Calculated properties

* lone Pb ad-atom on Ti(0001): DFT-PBEsol (remark: the same calculation in r2SCAN+rVV10 missed its lab check on barriers; the program warned about an electronic state) lowest hopping diffusion barrier 0.036 eV
* protolysis reaction Ti(CH3)Cl3(g) + (CH3)2NNH2(g) → Ti(CH3N(CH3)NH)(CH3)Cl2(g) + HCl(g): PW6B95-D3(BJ)//ωB97X-D3(BJ) (remark: the same calculation in ωB97M-V missed its lab check on activation energies) activation enthalpy ΔH‡ at 298 K for the singlet pathway from isolated reactants 18.6 kJ/mol
* Mg+Hf co-substituted Al0.75Sc0.25N in the zinc blende structure (cation site fractions: Mg 2.08%, Hf 2.08%), stress-free, one quasi-random Al34Sc12HfMgN48 cell: DFT-PBEsol (remark: not checked against measurements) lattice constant a 4.512 Å
* the gas-phase ligand exchange Al(CH3)2Cl + SiH2I2 → Al(CH3)ClI + SiH2ICH3: transition-state theory with Eckart tunneling on r2SCAN-D4//ωB97X-D3(BJ) (remark: not checked against measurements) log10 of the high-pressure-limit rate constant (cm³ molecule⁻¹ s⁻¹) at 100 °C -27.0, log10 of the high-pressure-limit rate constant (cm³ molecule⁻¹ s⁻¹) at 200 °C -24.6, log10 of the high-pressure-limit rate constant (cm³ molecule⁻¹ s⁻¹) at 300 °C -23.0, log10 of the high-pressure-limit rate constant (cm³ molecule⁻¹ s⁻¹) at 400 °C -21.9
* Ni3Si (space group Pm-3m), Zr on Ni's site: DFT-r2SCAN partial charge on zirconium from Bader analysis 1.50 e, Zr magnetic moment 0 μB, relaxation volume ΔV_rel 13.8 Å3, shortest zirconium-nickel distance 2.53 Å, shortest zirconium-silicon distance 2.69 Å
* the reaction Cu(hfac)(vtms)* → Cu(CF3C(O)CC(CF3)O)(vtms)* + H* on Al-terminated θ-CuAl2(001) precovered with 13.7 H per nm², 1.83 nm² cell, hfac: hexafluoroacetylacetonate, vtms: vinyltrimethylsilane, SiC5H12: RPBE//rev-vdW-DF2 (remark: the barrier may be far too high, as the path may not begin at the reactant's lowest pose; the surface itself rearranges; the layer rearranges into a higher form than its reference, and a lower one may exist; may include a further rebuilding of the surface; the clean surface was searched harder than the layer; it binds differently on the clean surface) transition-state energy relative to that on the clean surface, both referenced to the gas phase 2.46 eV
* Si(100)-(2×1), with one NH2 and one H on each dimer, and every NH2 on the same side of the row, C atom (in C5H8O2; bonded to 3 H and C; one of 2 alike) of reacted acetylacetone (enol) (inserted into a surface Si-Si bond), coverage 0.85 per nm²: PBEsol ΔSCF on r2SCAN+rVV10 geometries (remark: not checked against measurements; other products may be lower) C 1s binding energy shift referenced to gas-phase 2,4-pentanedione (C bonded to 3 H and C), mean over 2 such atoms -1.66 eV
* intermediate complex in the ligand exchange MoBr4 + BCl3 → MoBr3Cl + BBrCl2 in the gas phase, triplet, with both the old and the new bonds: ωB97X-D3(BJ) molar entropy at 298 K and 1 bar referenced to the isolated reactants -140.5 J/(mol K), Σq_Hirshfeld (atoms of reactant 1) 0.11 e, fragment spin population of reactant 1 1.95
* decomposition of surface-bound Al(CH3)2Cl to surface-bound Al(CH3)2 and Cl on Al-terminated RuAl(100) bearing an EtCp precoverage of 2.5 per nm², 1.61 nm² cell: harmonic transition-state theory on rev-vdW-DF2 (remark: this method missed its lab check on clean surfaces' barriers; the saddle has no imaginary mode on a rigid slab; the layer rearranges into a higher form than its reference, and a lower one may exist; the search may have missed a lower arrangement of the layer; any barrier to entering the layer is left out; may be too fast, as any rise to the separated fragments isn't counted) log10 of the reactive sticking coefficient at 300 °C, neglecting site blocking by the layer -1.8
* GaAl7N8 (space group Cm), Ce on Al's site, an ordered alloy, on the 4b site with 4 N neighbours at a mean 1.89 Å: DFT-HSE06 nearest-neighbour Ce–N distance, charge state +1 2.14 Å, Ce displacement from the ideal lattice site, charge state +1 0.06 Å, nearest-neighbour Ce–N distance, charge state 0 2.23 Å, Ce displacement from the ideal lattice site, charge state 0 0.02 Å
* clean (10-10)-oriented AlN surface, Xe atom (bonded to Al of the surface) of reacted XeF2 (split into Xe (on Al) and 2 × F (on Al)), coverage 1.08 per nm²: PBEsol ΔSCF on r2SCAN+rVV10 geometries (remark: its lab check passed, but had no case like this; other products may be lower) Xe 3d5/2 core ionization energy (relative to the vacuum level of the surface with no adsorbate, calibrated using one experimental peak) 675.49 eV
* gaseous CuCl(OH), name: chloro(hydroxo)copper: G0W0@ωB97X-D3(BJ)//ωB97X-D3(BJ) (remark: not checked against measurements) electron binding energy of occupied level 7, numbered downward from the highest with degenerate levels taken together 12.4 eV, electron binding energy of occupied level 8, numbered downward from the highest with degenerate levels taken together 12.5 eV, electron binding energy of occupied level 9, numbered downward from the highest with degenerate levels taken together 12.7 eV, electron binding energy of occupied level 10, numbered downward from the highest with degenerate levels taken together 12.7 eV, electron binding energy of occupied level 11, numbered downward from the highest with degenerate levels taken together 13.3 eV, electron binding energy of occupied level 12, numbered downward from the highest with degenerate levels taken together 13.5 eV